compound	symmetry	theory	result
intermetallic Hf₂InAl	#123	r²SCAN	⟨ε2^inter⟩ (800–2500 nm) 20
lead zinc manganese fluoride PbZnMnF₆	#163	r2SCAN+U	net magnetic moment μ 0.6 Bohr magnetons per atom
Sc2Mn12Si7	P-6	r²SCAN	dNN(Mn–Si) 2.36 Å; dNN(Sc–Si) 2.85 Å
Sc7GaI12	R-3	r2SCAN+rVV10	average Bader volume per Sc atom 12.7 Å³; average Bader volume per Ga atom 32.5 Å³; average Bader volume per I atom 43.6 Å³
La3RuPd2	Cmmm	r²SCAN	orbital-resolved DOS at EF for La 5d (eV⁻¹ per La atom) 0.55; orbital-resolved DOS at EF for La 4f (eV⁻¹ per La atom) 0.068; orbital-resolved DOS at EF for Ru 4d (eV⁻¹ per Ru atom) 0.66; orbital-resolved DOS at EF for Pd 4d (eV⁻¹ per Pd atom) 0.15
strontium hafnium oxide Sr₂Hf₃O₈	#12	r²SCAN	stiffness coefficient c11 162 GPa; stiffness coefficient c12 60.8 GPa; stiffness coefficient c13 79.8 GPa; stiffness coefficient c22 240 GPa; stiffness coefficient c23 106 GPa; stiffness coefficient c33 209 GPa
intermetallic V₆MnFe₅	#71	r²SCAN	net magnetic moment μ 0.3 Bohr magnetons per atom
intermetallic Zr₅Zn₃	#123	r²SCAN	ΔHf -0.2 eV atom⁻¹